Relaxed structures from a DFT study of the reaction GeCl3* → GeCl2* + Cl* (decomposition of an adsorbed fragment; the group's Cl moves to a surface Ge atom that is two bonds from its site, and its Ge atom bonds to a surface Ge atom that is two bonds from its site) at the two atoms of one dimer (Ge-GeCl3 and Ge-Cl) on otherwise clean Si(001)-2×1, with its top layer of Ge

They can include metastable forms and reference structures, such as a clean host or a free molecule. Learned potentials proposed many of the starting structures, and made any amorphous part.

A slab (Cl4Ge17H32Si96), relaxed in r2SCAN+rVV10 with the first 64 atoms held:
149
Lattice="15.3748 0 0 0 15.3748 0 0 0 25" pbc="T T F"
H 1.922 0.789 6
H 5.766 0.789 6
H 9.609 0.789 6
H 13.453 0.789 6
H 1.922 3.055 6
H 5.766 3.055 6
H 9.609 3.055 6
H 13.453 3.055 6
H 1.922 4.633 6
H 5.766 4.633 6
H 9.609 4.633 6
H 13.453 4.633 6
H 1.922 6.899 6
H 5.766 6.899 6
H 9.609 6.899 6
H 13.453 6.899 6
H 1.922 8.476 6
H 5.766 8.476 6
H 9.609 8.476 6
H 13.453 8.476 6
H 1.922 10.742 6
H 5.766 10.742 6
H 9.609 10.742 6
H 13.453 10.742 6
H 1.922 12.32 6
H 5.766 12.32 6
H 9.609 12.32 6
H 13.453 12.32 6
H 1.922 14.586 6
H 5.766 14.586 6
H 9.609 14.586 6
H 13.453 14.586 6
Si 1.922 1.922 6.968
Si 5.766 1.922 6.968
Si 9.609 1.922 6.968
Si 13.453 1.922 6.968
Si 1.922 5.766 6.968
Si 5.766 5.766 6.968
Si 9.609 5.766 6.968
Si 13.453 5.766 6.968
Si 1.922 9.609 6.968
Si 5.766 9.609 6.968
Si 9.609 9.609 6.968
Si 13.453 9.609 6.968
Si 1.922 13.453 6.968
Si 5.766 13.453 6.968
Si 9.609 13.453 6.968
Si 13.453 13.453 6.968
Si 0 1.922 8.327
Si 3.844 1.922 8.327
Si 7.687 1.922 8.327
Si 11.531 1.922 8.327
Si 0 5.766 8.327
Si 3.844 5.766 8.327
Si 7.687 5.766 8.327
Si 11.531 5.766 8.327
Si 0 9.609 8.327
Si 3.844 9.609 8.327
Si 7.687 9.609 8.327
Si 11.531 9.609 8.327
Si 0 13.453 8.327
Si 3.844 13.453 8.327
Si 7.687 13.453 8.327
Si 11.531 13.453 8.327
Si 3.858 0 9.688
Si 7.638 0 9.69
Si 11.54 0 9.692
Si 15.323 0 9.686
Si 3.885 3.841 9.681
Si 7.672 3.841 9.679
Si 11.584 3.842 9.684
Si 15.359 3.842 9.683
Si 3.854 7.687 9.683
Si 7.647 7.687 9.683
Si 11.558 7.687 9.68
Si 15.325 7.687 9.686
Si 3.885 11.533 9.68
Si 7.672 11.534 9.679
Si 11.585 11.533 9.684
Si 15.359 11.532 9.683
Si 1.899 0.001 10.967
Si 9.582 0 10.983
Si 1.938 3.844 10.966
Si 9.629 3.835 10.956
Si 1.898 7.688 10.968
Si 9.603 7.687 10.958
Si 1.938 11.532 10.966
Si 9.629 11.541 10.956
Si 5.744 0 11.128
Si 13.428 0 11.124
Si 5.783 3.83 11.104
Si 13.48 3.844 11.123
Si 5.748 7.687 11.108
Si 13.433 7.687 11.129
Si 5.783 11.545 11.104
Si 13.48 11.53 11.123
Si 1.922 1.922 12.304
Si 9.613 1.929 12.317
Si 1.92 5.764 12.302
Si 9.651 5.756 12.274
Si 1.92 9.612 12.302
Si 9.653 9.62 12.272
Si 9.612 13.445 12.319
Si 1.922 13.454 12.303
Si 5.763 1.924 12.524
Si 13.457 1.922 12.52
Si 5.733 5.754 12.484
Si 13.458 5.76 12.526
Si 5.732 9.62 12.484
Si 13.458 9.613 12.526
Si 5.764 13.45 12.524
Si 13.456 13.452 12.52
Si 7.754 5.752 13.703
Si 7.756 9.621 13.699
Si 0.077 1.793 13.8
Si 7.758 1.791 13.811
Si 3.767 2.057 13.8
Si 11.465 2.054 13.807
Si 3.761 5.634 13.787
Si 11.449 5.632 13.787
Si 0.081 5.899 13.806
Si 0.08 9.47 13.807
Si 3.761 9.744 13.787
Si 11.449 9.743 13.786
Si 3.768 13.321 13.799
Si 11.466 13.319 13.808
Si 0.077 13.576 13.798
Si 7.758 13.581 13.813
Ge 2.91 0.001 14.606
Ge 10.604 -0.001 14.605
Ge 0.943 3.845 14.608
Ge 2.949 7.689 14.631
Ge 0.942 11.524 14.607
Ge 8.691 3.792 14.663
Ge 8.69 11.579 14.665
Ge 8.445 7.687 14.894
Ge 10.952 7.688 14.908
Ge 8.221 -0.001 15.411
Ge 3.328 3.852 15.418
Ge 11.075 3.853 15.442
Ge 0.541 7.685 15.44
Ge 3.327 11.525 15.417
Ge 11.075 11.519 15.443
Ge 0.528 15.372 15.411
Cl 5.209 7.698 16.945
Cl 11.609 7.69 16.991
Ge 7.399 7.716 17.067
Cl 7.863 9.498 18.18
Cl 7.884 6.005 18.273

A slab (Cl4Ge17H32Si96), relaxed in r2SCAN+rVV10 with the first 64 atoms held:
149
Lattice="15.3748 0 0 0 15.3748 0 0 0 25" pbc="T T F"
H 1.922 0.789 6
H 5.766 0.789 6
H 9.609 0.789 6
H 13.453 0.789 6
H 1.922 3.055 6
H 5.766 3.055 6
H 9.609 3.055 6
H 13.453 3.055 6
H 1.922 4.633 6
H 5.766 4.633 6
H 9.609 4.633 6
H 13.453 4.633 6
H 1.922 6.899 6
H 5.766 6.899 6
H 9.609 6.899 6
H 13.453 6.899 6
H 1.922 8.476 6
H 5.766 8.476 6
H 9.609 8.476 6
H 13.453 8.476 6
H 1.922 10.742 6
H 5.766 10.742 6
H 9.609 10.742 6
H 13.453 10.742 6
H 1.922 12.32 6
H 5.766 12.32 6
H 9.609 12.32 6
H 13.453 12.32 6
H 1.922 14.586 6
H 5.766 14.586 6
H 9.609 14.586 6
H 13.453 14.586 6
Si 1.922 1.922 6.968
Si 5.766 1.922 6.968
Si 9.609 1.922 6.968
Si 13.453 1.922 6.968
Si 1.922 5.766 6.968
Si 5.766 5.766 6.968
Si 9.609 5.766 6.968
Si 13.453 5.766 6.968
Si 1.922 9.609 6.968
Si 5.766 9.609 6.968
Si 9.609 9.609 6.968
Si 13.453 9.609 6.968
Si 1.922 13.453 6.968
Si 5.766 13.453 6.968
Si 9.609 13.453 6.968
Si 13.453 13.453 6.968
Si 0 1.922 8.327
Si 3.844 1.922 8.327
Si 7.687 1.922 8.327
Si 11.531 1.922 8.327
Si 0 5.766 8.327
Si 3.844 5.766 8.327
Si 7.687 5.766 8.327
Si 11.531 5.766 8.327
Si 0 9.609 8.327
Si 3.844 9.609 8.327
Si 7.687 9.609 8.327
Si 11.531 9.609 8.327
Si 0 13.453 8.327
Si 3.844 13.453 8.327
Si 7.687 13.453 8.327
Si 11.531 13.453 8.327
Si 3.893 0 9.682
Si 7.679 0 9.688
Si 11.584 0 9.685
Si 15.361 0 9.687
Si 3.862 3.845 9.686
Si 7.636 3.843 9.685
Si 11.544 3.841 9.679
Si 15.334 3.841 9.678
Si 3.895 7.687 9.69
Si 7.661 7.687 9.681
Si 11.57 7.687 9.685
Si 15.364 7.688 9.686
Si 3.862 11.53 9.686
Si 7.636 11.532 9.685
Si 11.544 11.533 9.679
Si 15.333 11.534 9.678
Si 1.945 0 10.965
Si 9.64 -0.001 10.972
Si 1.903 3.845 10.965
Si 9.589 3.839 10.961
Si 1.946 7.688 10.973
Si 9.614 7.686 10.96
Si 1.903 11.531 10.965
Si 9.589 11.533 10.96
Si 5.787 0 11.115
Si 13.476 0.001 11.126
Si 13.435 3.828 11.099
Si 5.744 3.85 11.129
Si 5.788 7.687 11.133
Si 13.469 7.688 11.11
Si 5.744 11.525 11.129
Si 13.435 11.548 11.099
Si 1.922 1.923 12.3
Si 9.61 1.924 12.309
Si 1.923 5.763 12.309
Si 9.566 5.76 12.283
Si 1.922 9.613 12.308
Si 9.564 9.612 12.283
Si 9.61 13.448 12.308
Si 1.922 13.453 12.301
Si 5.758 1.919 12.51
Si 13.454 1.924 12.52
Si 13.48 5.748 12.481
Si 5.774 5.768 12.54
Si 5.773 9.607 12.539
Si 13.479 9.628 12.48
Si 5.759 13.456 12.511
Si 13.454 13.451 12.521
Si 11.464 5.747 13.704
Si 11.461 9.632 13.703
Si 3.767 1.795 13.794
Si 11.46 1.788 13.809
Si 7.751 2.045 13.788
Si 0.076 2.051 13.794
Si 0.068 5.621 13.794
Si 7.781 5.649 13.814
Si 3.769 5.899 13.806
Si 3.769 9.48 13.804
Si 7.779 9.725 13.816
Si 0.068 9.751 13.792
Si 0.075 13.32 13.796
Si 7.752 13.33 13.786
Si 3.769 13.583 13.795
Si 11.46 13.592 13.809
Ge 8.615 0.001 14.598
Ge 2.91 3.847 14.611
Ge 0.899 7.686 14.58
Ge 2.912 11.531 14.611
Ge 0.936 15.373 14.603
Ge 10.521 3.785 14.653
Ge 10.521 11.595 14.653
Ge 10.84 7.69 14.931
Ge 8.339 7.687 14.957
Ge 3.317 0.002 15.41
Ge 10.997 0.002 15.414
Ge 0.522 3.839 15.418
Ge 8.14 3.829 15.429
Ge 3.266 7.69 15.409
Ge 0.523 11.532 15.418
Ge 8.139 11.547 15.429
Cl 11.811 7.694 16.887
Ge 7.912 7.678 17.353
Cl 5.807 7.654 17.832
Cl 8.755 5.966 18.354
Cl 8.72 9.404 18.359

A slab (Cl4Ge17H32Si96), relaxed in r2SCAN+rVV10 with the first 64 atoms held:
149
Lattice="15.3748 0 0 0 15.3748 0 0 0 25" pbc="T T F"
H 1.922 0.789 6
H 5.766 0.789 6
H 9.609 0.789 6
H 13.453 0.789 6
H 1.922 3.055 6
H 5.766 3.055 6
H 9.609 3.055 6
H 13.453 3.055 6
H 1.922 4.633 6
H 5.766 4.633 6
H 9.609 4.633 6
H 13.453 4.633 6
H 1.922 6.899 6
H 5.766 6.899 6
H 9.609 6.899 6
H 13.453 6.899 6
H 1.922 8.476 6
H 5.766 8.476 6
H 9.609 8.476 6
H 13.453 8.476 6
H 1.922 10.742 6
H 5.766 10.742 6
H 9.609 10.742 6
H 13.453 10.742 6
H 1.922 12.32 6
H 5.766 12.32 6
H 9.609 12.32 6
H 13.453 12.32 6
H 1.922 14.586 6
H 5.766 14.586 6
H 9.609 14.586 6
H 13.453 14.586 6
Si 1.922 1.922 6.968
Si 5.766 1.922 6.968
Si 9.609 1.922 6.968
Si 13.453 1.922 6.968
Si 1.922 5.766 6.968
Si 5.766 5.766 6.968
Si 9.609 5.766 6.968
Si 13.453 5.766 6.968
Si 1.922 9.609 6.968
Si 5.766 9.609 6.968
Si 9.609 9.609 6.968
Si 13.453 9.609 6.968
Si 1.922 13.453 6.968
Si 5.766 13.453 6.968
Si 9.609 13.453 6.968
Si 13.453 13.453 6.968
Si 0 1.922 8.327
Si 3.844 1.922 8.327
Si 7.687 1.922 8.327
Si 11.531 1.922 8.327
Si 0 5.766 8.327
Si 3.844 5.766 8.327
Si 7.687 5.766 8.327
Si 11.531 5.766 8.327
Si 0 9.609 8.327
Si 3.844 9.609 8.327
Si 7.687 9.609 8.327
Si 11.531 9.609 8.327
Si 0 13.453 8.327
Si 3.844 13.453 8.327
Si 7.687 13.453 8.327
Si 11.531 13.453 8.327
Si 3.858 0 9.688
Si 7.637 0 9.69
Si 11.54 0 9.692
Si 15.323 0 9.686
Si 3.885 3.841 9.68
Si 7.672 3.841 9.679
Si 11.585 3.842 9.684
Si 15.36 3.842 9.683
Si 3.854 7.687 9.683
Si 7.647 7.687 9.683
Si 11.558 7.687 9.681
Si 15.325 7.687 9.686
Si 3.885 11.534 9.68
Si 7.673 11.534 9.679
Si 11.586 11.533 9.684
Si 15.36 11.533 9.683
Si 1.899 0.001 10.967
Si 9.581 -0.001 10.983
Si 1.939 3.844 10.966
Si 9.629 3.836 10.955
Si 1.899 7.688 10.968
Si 9.602 7.687 10.958
Si 1.939 11.533 10.966
Si 9.63 11.541 10.954
Si 5.744 -0.001 11.128
Si 13.428 0 11.124
Si 5.783 3.83 11.104
Si 13.48 3.844 11.123
Si 5.748 7.687 11.108
Si 13.434 7.687 11.129
Si 5.783 11.545 11.104
Si 13.481 11.53 11.123
Si 1.921 1.923 12.303
Si 9.615 1.929 12.316
Si 1.92 5.764 12.302
Si 9.653 5.755 12.274
Si 1.921 9.613 12.302
Si 9.655 9.62 12.271
Si 9.614 13.444 12.32
Si 1.922 13.454 12.303
Si 5.763 1.924 12.524
Si 13.458 1.922 12.52
Si 5.733 5.754 12.485
Si 13.459 5.76 12.526
Si 5.733 9.62 12.484
Si 13.459 9.613 12.526
Si 5.764 13.45 12.524
Si 13.457 13.451 12.52
Si 7.754 5.753 13.703
Si 7.757 9.621 13.697
Si 0.077 1.793 13.8
Si 7.759 1.791 13.809
Si 3.767 2.056 13.799
Si 11.466 2.053 13.806
Si 3.762 5.632 13.788
Si 11.451 5.632 13.787
Si 0.081 5.899 13.806
Si 0.082 9.47 13.806
Si 3.762 9.743 13.787
Si 11.451 9.743 13.786
Si 3.768 13.32 13.8
Si 11.467 13.317 13.809
Si 0.078 13.576 13.799
Si 7.758 13.581 13.813
Ge 2.909 0 14.605
Ge 0.941 3.845 14.611
Ge 2.948 7.688 14.631
Ge 0.943 11.524 14.608
Ge 10.604 15.372 14.605
Ge 8.691 3.792 14.661
Ge 8.689 11.579 14.668
Ge 8.446 7.688 14.892
Ge 10.953 7.688 14.908
Ge 8.222 0 15.408
Ge 3.327 3.85 15.417
Ge 11.076 3.853 15.441
Ge 0.541 7.685 15.439
Ge 3.329 11.524 15.417
Ge 11.076 11.518 15.443
Ge 0.528 15.372 15.411
Cl 5.217 7.704 16.951
Cl 11.606 7.693 16.993
Ge 7.407 7.735 17.068
Cl 7.865 9.539 18.147
Cl 7.907 6.049 18.301

A slab (Cl4Ge17H34Si96), relaxed in r2SCAN+rVV10 with the first 64 atoms held:
151
Lattice="15.3748 0 0 0 15.3748 0 0 0 25" pbc="T T F"
H 1.922 0.789 6
H 5.766 0.789 6
H 9.609 0.789 6
H 13.453 0.789 6
H 1.922 3.055 6
H 5.766 3.055 6
H 9.609 3.055 6
H 13.453 3.055 6
H 1.922 4.633 6
H 5.766 4.633 6
H 9.609 4.633 6
H 13.453 4.633 6
H 1.922 6.899 6
H 5.766 6.899 6
H 9.609 6.899 6
H 13.453 6.899 6
H 1.922 8.476 6
H 5.766 8.476 6
H 9.609 8.476 6
H 13.453 8.476 6
H 1.922 10.742 6
H 5.766 10.742 6
H 9.609 10.742 6
H 13.453 10.742 6
H 1.922 12.32 6
H 5.766 12.32 6
H 9.609 12.32 6
H 13.453 12.32 6
H 1.922 14.586 6
H 5.766 14.586 6
H 9.609 14.586 6
H 13.453 14.586 6
Si 1.922 1.922 6.968
Si 5.766 1.922 6.968
Si 9.609 1.922 6.968
Si 13.453 1.922 6.968
Si 1.922 5.766 6.968
Si 5.766 5.766 6.968
Si 9.609 5.766 6.968
Si 13.453 5.766 6.968
Si 1.922 9.609 6.968
Si 5.766 9.609 6.968
Si 9.609 9.609 6.968
Si 13.453 9.609 6.968
Si 1.922 13.453 6.968
Si 5.766 13.453 6.968
Si 9.609 13.453 6.968
Si 13.453 13.453 6.968
Si 0 1.922 8.327
Si 3.844 1.922 8.327
Si 7.687 1.922 8.327
Si 11.531 1.922 8.327
Si 0 5.766 8.327
Si 3.844 5.766 8.327
Si 7.687 5.766 8.327
Si 11.531 5.766 8.327
Si 0 9.609 8.327
Si 3.844 9.609 8.327
Si 7.687 9.609 8.327
Si 11.531 9.609 8.327
Si 0 13.453 8.327
Si 3.844 13.453 8.327
Si 7.687 13.453 8.327
Si 11.531 13.453 8.327
Si 15.326 0 9.682
Si 3.891 3.845 9.691
Si 7.663 3.844 9.686
Si 11.558 3.849 9.699
Si 15.356 3.843 9.689
Si 3.858 7.682 9.679
Si 7.648 7.684 9.682
Si 11.568 7.676 9.665
Si 15.34 7.685 9.68
Si 3.886 11.538 9.679
Si 7.667 11.536 9.676
Si 11.589 11.542 9.672
Si 15.366 11.535 9.683
Si 3.865 15.372 9.693
Si 7.639 15.373 9.695
Si 11.529 15.369 9.692
Si 9.621 7.656 10.931
Si 9.636 11.558 10.931
Si 1.899 0.005 10.964
Si 1.94 3.85 10.972
Si 9.6 3.855 10.992
Si 1.908 7.691 10.97
Si 1.944 11.536 10.968
Si 9.579 15.355 10.999
Si 5.788 3.842 11.135
Si 13.463 3.844 11.123
Si 5.743 7.677 11.106
Si 13.446 7.681 11.104
Si 5.778 11.55 11.106
Si 13.478 11.538 11.112
Si 5.75 15.366 11.144
Si 13.424 15.373 11.108
Si 9.694 9.607 12.168
Si 1.92 1.925 12.305
Si 9.567 1.917 12.305
Si 1.919 5.772 12.312
Si 9.577 5.787 12.331
Si 1.944 9.615 12.306
Si 9.54 13.423 12.347
Si 1.908 13.461 12.301
Si 5.765 1.917 12.537
Si 13.461 1.912 12.512
Si 5.75 5.775 12.533
Si 13.466 5.768 12.516
Si 5.743 9.613 12.458
Si 13.502 9.608 12.486
Si 13.449 13.459 12.512
Si 5.77 13.442 12.556
Si 7.832 9.598 13.52
Si 11.481 9.635 13.687
Si 0.074 1.796 13.8
Si 7.767 1.804 13.81
Si 11.445 1.949 13.764
Si 3.764 2.058 13.804
Si 3.761 5.642 13.809
Si 11.444 5.738 13.756
Si 7.737 5.812 13.84
Si 0.075 5.908 13.81
Si 0.094 9.476 13.792
Si 3.788 9.75 13.802
Si 3.752 13.329 13.794
Si 11.434 13.402 13.776
Si 0.061 13.594 13.797
Si 7.745 13.503 13.906
Ge 2.902 0.005 14.61
Ge 0.934 3.851 14.608
Ge 2.927 7.703 14.623
Ge 0.926 11.54 14.588
Ge 10.462 15.365 14.679
Ge 10.865 7.717 14.936
Ge 8.337 3.807 14.993
Ge 8.37 7.827 15.029
Ge 8.325 11.394 15.002
Ge 10.825 11.473 15.037
Ge 10.833 3.847 15.068
Ge 0.518 0.005 15.417
Ge 3.315 3.847 15.425
Ge 0.533 7.701 15.432
Ge 3.298 11.54 15.409
Ge 8.1 0.003 15.451
H 11.388 3.828 16.493
H 11.405 11.459 16.453
Ge 7.759 9.595 16.722
Cl 11.734 7.771 16.938
Cl 7.541 3.815 17.025
Cl 5.604 9.419 17.073
Cl 8.655 9.642 18.691

A slab (Cl4Ge17H32Si96), relaxed in r2SCAN+rVV10 with the first 64 atoms held:
149
Lattice="15.3748 0 0 0 15.3748 0 0 0 25" pbc="T T F"
H 1.922 0.789 6
H 5.766 0.789 6
H 9.609 0.789 6
H 13.453 0.789 6
H 1.922 3.055 6
H 5.766 3.055 6
H 9.609 3.055 6
H 13.453 3.055 6
H 1.922 4.633 6
H 5.766 4.633 6
H 9.609 4.633 6
H 13.453 4.633 6
H 1.922 6.899 6
H 5.766 6.899 6
H 9.609 6.899 6
H 13.453 6.899 6
H 1.922 8.476 6
H 5.766 8.476 6
H 9.609 8.476 6
H 13.453 8.476 6
H 1.922 10.742 6
H 5.766 10.742 6
H 9.609 10.742 6
H 13.453 10.742 6
H 1.922 12.32 6
H 5.766 12.32 6
H 9.609 12.32 6
H 13.453 12.32 6
H 1.922 14.586 6
H 5.766 14.586 6
H 9.609 14.586 6
H 13.453 14.586 6
Si 1.922 1.922 6.968
Si 5.766 1.922 6.968
Si 9.609 1.922 6.968
Si 13.453 1.922 6.968
Si 1.922 5.766 6.968
Si 5.766 5.766 6.968
Si 9.609 5.766 6.968
Si 13.453 5.766 6.968
Si 1.922 9.609 6.968
Si 5.766 9.609 6.968
Si 9.609 9.609 6.968
Si 13.453 9.609 6.968
Si 1.922 13.453 6.968
Si 5.766 13.453 6.968
Si 9.609 13.453 6.968
Si 13.453 13.453 6.968
Si 0 1.922 8.327
Si 3.844 1.922 8.327
Si 7.687 1.922 8.327
Si 11.531 1.922 8.327
Si 0 5.766 8.327
Si 3.844 5.766 8.327
Si 7.687 5.766 8.327
Si 11.531 5.766 8.327
Si 0 9.609 8.327
Si 3.844 9.609 8.327
Si 7.687 9.609 8.327
Si 11.531 9.609 8.327
Si 0 13.453 8.327
Si 3.844 13.453 8.327
Si 7.687 13.453 8.327
Si 11.531 13.453 8.327
Si 15.327 0 9.68
Si 3.891 3.845 9.691
Si 7.665 3.844 9.688
Si 11.557 3.848 9.7
Si 15.357 3.843 9.688
Si 3.855 7.682 9.676
Si 7.647 7.684 9.682
Si 11.567 7.676 9.666
Si 15.342 7.685 9.678
Si 3.887 11.538 9.678
Si 7.669 11.536 9.678
Si 11.588 11.542 9.674
Si 15.368 11.535 9.681
Si 3.864 15.372 9.691
Si 7.64 15.372 9.695
Si 11.526 15.368 9.695
Si 9.62 7.655 10.934
Si 9.638 11.564 10.939
Si 1.899 0.005 10.963
Si 1.94 3.849 10.972
Si 9.601 3.851 10.999
Si 1.908 7.691 10.97
Si 1.945 11.535 10.968
Si 9.577 15.355 11.008
Si 13.425 -0.001 11.106
Si 5.788 3.842 11.135
Si 13.465 3.844 11.121
Si 5.738 7.677 11.099
Si 13.447 7.68 11.1
Si 13.481 11.538 11.108
Si 5.778 11.551 11.107
Si 5.747 15.366 11.139
Si 9.689 9.611 12.17
Si 1.919 1.924 12.305
Si 9.56 1.919 12.321
Si 1.919 5.772 12.311
Si 9.573 5.78 12.337
Si 1.945 9.614 12.306
Si 1.91 13.461 12.299
Si 9.536 13.421 12.367
Si 5.759 1.915 12.533
Si 13.466 1.913 12.508
Si 5.746 5.779 12.529
Si 13.471 5.767 12.512
Si 5.737 9.609 12.452
Si 13.509 9.608 12.481
Si 13.46 13.458 12.507
Si 5.768 13.445 12.554
Si 7.822 9.589 13.516
Si 11.492 9.632 13.681
Si 0.074 1.794 13.801
Si 7.751 1.79 13.813
Si 11.458 1.954 13.767
Si 3.763 2.06 13.805
Si 3.76 5.645 13.808
Si 11.454 5.737 13.754
Si 7.728 5.819 13.838
Si 0.076 5.908 13.809
Si 0.096 9.474 13.794
Si 3.788 9.75 13.803
Si 3.752 13.331 13.793
Si 11.457 13.405 13.781
Si 0.066 13.593 13.796
Si 7.733 13.517 13.912
Ge 2.902 0.008 14.611
Ge 0.933 3.85 14.608
Ge 2.926 7.705 14.624
Ge 0.928 11.538 14.587
Ge 10.485 15.366 14.676
Ge 10.87 7.718 14.932
Ge 8.297 3.806 14.985
Ge 8.373 7.827 15.031
Ge 8.285 11.395 14.996
Ge 10.797 11.475 15.007
Ge 10.814 3.848 15.063
Ge 0.517 0.004 15.418
Ge 3.314 3.85 15.425
Ge 0.531 7.698 15.435
Ge 3.3 11.542 15.408
Ge 8.112 0.005 15.461
Ge 7.752 9.591 16.723
Cl 11.741 7.774 16.933
Cl 7.476 3.828 17.007
Cl 5.599 9.393 17.078
Cl 8.652 9.651 18.688

A slab (Cl4Ge17H34Si96), relaxed in r2SCAN+rVV10 with the first 64 atoms held:
151
Lattice="15.3748 0 0 0 15.3748 0 0 0 25" pbc="T T F"
H 1.922 0.789 6
H 5.766 0.789 6
H 9.609 0.789 6
H 13.453 0.789 6
H 1.922 3.055 6
H 5.766 3.055 6
H 9.609 3.055 6
H 13.453 3.055 6
H 1.922 4.633 6
H 5.766 4.633 6
H 9.609 4.633 6
H 13.453 4.633 6
H 1.922 6.899 6
H 5.766 6.899 6
H 9.609 6.899 6
H 13.453 6.899 6
H 1.922 8.476 6
H 5.766 8.476 6
H 9.609 8.476 6
H 13.453 8.476 6
H 1.922 10.742 6
H 5.766 10.742 6
H 9.609 10.742 6
H 13.453 10.742 6
H 1.922 12.32 6
H 5.766 12.32 6
H 9.609 12.32 6
H 13.453 12.32 6
H 1.922 14.586 6
H 5.766 14.586 6
H 9.609 14.586 6
H 13.453 14.586 6
Si 1.922 1.922 6.968
Si 5.766 1.922 6.968
Si 9.609 1.922 6.968
Si 13.453 1.922 6.968
Si 1.922 5.766 6.968
Si 5.766 5.766 6.968
Si 9.609 5.766 6.968
Si 13.453 5.766 6.968
Si 1.922 9.609 6.968
Si 5.766 9.609 6.968
Si 9.609 9.609 6.968
Si 13.453 9.609 6.968
Si 1.922 13.453 6.968
Si 5.766 13.453 6.968
Si 9.609 13.453 6.968
Si 13.453 13.453 6.968
Si 0 1.922 8.327
Si 3.844 1.922 8.327
Si 7.687 1.922 8.327
Si 11.531 1.922 8.327
Si 0 5.766 8.327
Si 3.844 5.766 8.327
Si 7.687 5.766 8.327
Si 11.531 5.766 8.327
Si 0 9.609 8.327
Si 3.844 9.609 8.327
Si 7.687 9.609 8.327
Si 11.531 9.609 8.327
Si 0 13.453 8.327
Si 3.844 13.453 8.327
Si 7.687 13.453 8.327
Si 11.531 13.453 8.327
Si 15.324 0 9.683
Si 3.886 3.847 9.688
Si 7.664 3.845 9.684
Si 11.561 3.849 9.699
Si 15.351 3.842 9.691
Si 3.862 7.682 9.682
Si 7.651 7.684 9.684
Si 11.571 7.676 9.664
Si 15.345 7.685 9.677
Si 3.878 11.537 9.677
Si 7.661 11.534 9.672
Si 11.582 11.544 9.677
Si 15.355 11.537 9.686
Si 3.862 15.371 9.695
Si 7.649 15.372 9.695
Si 11.54 15.368 9.692
Si 9.624 7.658 10.932
Si 9.621 11.561 10.933
Si 1.897 0.005 10.967
Si 1.937 3.85 10.971
Si 9.6 3.858 10.989
Si 1.911 7.691 10.971
Si 1.936 11.535 10.967
Si 9.588 15.358 10.998
Si 13.431 -0.001 11.119
Si 5.785 3.849 11.125
Si 13.461 3.834 11.132
Si 5.749 7.675 11.112
Si 13.452 7.681 11.097
Si 5.772 11.538 11.098
Si 13.47 11.549 11.123
Si 5.758 15.362 11.135
Si 9.698 9.609 12.17
Si 1.92 1.927 12.306
Si 9.646 1.921 12.298
Si 1.922 5.771 12.312
Si 9.588 5.787 12.332
Si 1.944 9.615 12.305
Si 1.902 13.458 12.302
Si 9.598 13.429 12.351
Si 5.743 1.918 12.514
Si 13.439 1.91 12.531
Si 5.754 5.77 12.541
Si 13.473 5.77 12.507
Si 5.745 9.612 12.468
Si 13.505 9.606 12.478
Si 5.747 13.434 12.54
Si 13.419 13.465 12.536
Si 7.84 9.587 13.527
Si 7.768 1.922 13.743
Si 11.49 9.644 13.682
Si 0.068 1.795 13.794
Si 11.438 1.827 13.815
Si 3.761 2.059 13.809
Si 3.762 5.64 13.811
Si 11.46 5.735 13.752
Si 7.749 5.801 13.844
Si 0.077 5.907 13.807
Si 0.093 9.477 13.79
Si 3.785 9.749 13.804
Si 3.743 13.321 13.799
Si 11.413 13.527 13.83
Si 0.049 13.596 13.793
Si 7.726 13.356 13.877
Ge 2.902 0.004 14.61
Ge 0.929 3.847 14.607
Ge 2.925 7.701 14.622
Ge 0.915 11.544 14.587
Ge 8.738 15.345 14.704
Ge 10.889 7.719 14.929
Ge 8.436 3.834 15.018
Ge 10.931 3.809 15.044
Ge 8.394 7.814 15.022
Ge 8.42 11.339 15.031
Ge 10.916 11.516 15.017
Ge 0.519 0.006 15.411
Ge 3.311 3.849 15.43
Ge 0.532 7.7 15.43
Ge 3.289 11.535 15.414
Ge 11.113 15.371 15.418
H 11.428 3.852 16.492
H 11.446 11.432 16.452
Ge 7.779 9.558 16.741
Cl 11.745 7.776 16.935
Cl 7.586 3.76 17.027
Cl 5.617 9.415 17.057
Cl 8.643 9.596 18.723
